Within PBEsol, Ag3O (space group P-31m) is found to have a near-Fermi-level density of states (DOS, window half-width ≈ 0.4 eV) of 0.223 states/eV per atom.
Bi substituting for Ru in RuSn2 (space group I4/mcm) (12.5% Bi) was studied in PBEsol, where its near-Fermi-level density of states (DOS, window half-width ≈ 0.4 eV) equals 0.526 states/eV per atom.
A neutral S antisite on the Ni site (S_Ni) in NiAgS4 (nickel silver sulfide) (space group P2/c) (24-atom cell) was studied in HSE06, where its near-Fermi-level density of states (DOS, window half-width ≈ 0.4 eV) equals 0.385 states/eV per atom.
Nb2AlC MAX phase (space group P63/mmc) was studied in LDA, where its near-Fermi-level density of states (DOS, window half-width ≈ 0.4 eV) equals 0.366 states/eV per atom.
Ir replacing Pt (Ir_Pt) in fct CoPt (25% Ir) was studied in HSE06 (remark: doubtful: the cell isn't fully relaxed), where its near-Fermi-level density of states (DOS, window half-width ≈ 0.4 eV) equals 0.268 states/eV per atom, its spin polarisation in the vicinity of the Fermi level equals -0.74 %, its net magnetic moment of the simulation cell (spin only) equals 10.76 μB and its largest local spin magnetic moment μ_spin equals 2.453 μB.
Sc6Sb3AsSe2 (space group C2/m) was studied in r2SCAN+D3(BJ), where its near-Fermi-level density of states (DOS, window half-width ≈ 0.4 eV) equals 0.384 states/eV per atom.
W2Mo2GeSi7 (space group P4mm) was studied in HSE06, where its near-Fermi-level density of states (DOS, window half-width ≈ 0.4 eV) equals 0.073 states/eV per atom.
Within HSE06, a neutral Nb-site vacancy (V_Nb) (site 2 of 2) in ordered HfTa0.5Nb1.5C3 (space group P-3m1) (48-atom cell) is found to have a near-Fermi-level density of states (DOS, window half-width ≈ 0.4 eV) of 0.226 states/eV per atom.
Within r2SCAN+D3(BJ)+SOC, Sb replacing Se (Sb_Se) (site 3 of 3) in TaW3S5Se3 (space group P1) (1 in 6) is found to have a near-Fermi-level density of states (DOS, window half-width ≈ 0.4 eV) of 0.370 states/eV per atom.
Within SCAN+rVV10, Si replacing Sn (Si_Sn) (site 1 of 3) in ordered Sn1.5Ge3.5C (space group Cm) (1 in 9) is found to have a near-Fermi-level density of states (DOS, window half-width ≈ 0.4 eV) of 0.144 states/eV per atom.
TiTa2Mo6 intermetallic (space group P-31m) was studied in HSE06, where its near-Fermi-level density of states (DOS, window half-width ≈ 0.4 eV) equals 0.551 states/eV per atom.
Within r²SCAN, Sr3Co2RhIr3Ge6 (space group F222) is found to have a near-Fermi-level density of states (DOS, window half-width ≈ 0.4 eV) of 0.347 states/eV per atom and a ΔH_mix relative to SrRhIrGe2 (I-4m2) and SrCoIrGe2 (I-4m2) of -1.527 meV atom⁻¹.
Within rev-vdW-DF2, a neutral Cu antisite on the Sn site (Cu_Sn) (site 1 of 2) in Au4CuSn3 intermetallic (space group P-6m2) (32-atom cell) is found to have a near-Fermi-level density of states (DOS, window half-width ≈ 0.4 eV) of 0.409 states/eV per atom.
Pb replacing In (Pb_In) (site 1 of 2) in Pd12In3Sn intermetallic (space group P4/mmm) (1 in 6) was studied in SG4, where its near-Fermi-level density of states (DOS, window half-width ≈ 0.4 eV) equals 0.699 states/eV per atom.
Zr2Pt9Sn intermetallic (space group P4/mmm) was studied in GAM, where its near-Fermi-level density of states (DOS, window half-width ≈ 0.4 eV) equals 0.279 states/eV per atom.
Within PBEsol, a neutral La-site vacancy (V_La) (site 1 of 2) in Ca3La3Pd4 intermetallic (space group C2) (30-atom cell) is found to have a near-Fermi-level density of states (DOS, window half-width ≈ 0.4 eV) of 0.659 states/eV per atom.